First-principles data

Calculations on Mg<sub>4</sub>P<sub>6</sub>N<sub>12</sub>Te [No. 186] with first-order quasi-harmonic phonons in HSE06 (with r2SCAN's k-mesh correction) yield a HSE06 volume at room temperature including vibrational effects of 14.23 Å³/atom and a degree of cancellation of the positive part of the thermal expansion by negative-γ phonon modes at room temperature with the HSE06 hybrid functional of 38 %.